First-principles data

ωB97X-D3(BJ) run on gas-phase ligand exchange Hf(N(CH3)2)3Cp + AlCl3 → Hf(N(CH3)2)2CpCl + Al(N(CH3)2)Cl2 finished: d(Hf-N) for the reacting bond of reactant 1 = 2.05 Å, Mayer bond index for the Hf-N bond that reacts in the first reactant = 1.04, q_Hirshfeld(Hf) in the first reactant = 0.63 e, Al–Cl interatomic distance for the bond undergoing reaction in the second reactant = 2.07 Å, MBO of the reacting Al–Cl bond in reactant 2 = 1.27, Hirshfeld charge on Al in the second reactant = 0.54 e
ωB97X-D3(BJ) run on gas-phase ligand exchange Hf(N(CH3)2)4 + AlCl3 → Hf(N(CH3)2)3Cl + Al(N(CH3)2)Cl2 finished: d(Hf-N) for the reacting bond of reactant 1 = 2.05 Å, Mayer bond index for the Hf-N bond that reacts in the first reactant = 1.04, q_Hirshfeld(Hf) in the first reactant = 0.70 e, Al–Cl interatomic distance for the bond undergoing reaction in the second reactant = 2.07 Å, MBO of the reacting Al–Cl bond in reactant 2 = 1.27, Hirshfeld charge on Al in the second reactant = 0.54 e